Calculated properties

HSE06 ΔSCF on r²SCAN+rVV10 geometries run on bare monoclinic HfO2(-111), N atom (in C3H8N; bonded to 2 C, and to Hf of the surface) of the adsorbed product of the step Hf(NEtMe)4 → Hf(NEtMe)3* + NEtMe*, coverage 0.76 per nm² (remark: its lab check passed, but had no case like this; the product may have lower forms) finished: N 1s XPS binding energy referred to the vacuum level of the surface before adsorption and calibrated to a single measured peak = 401.94 eV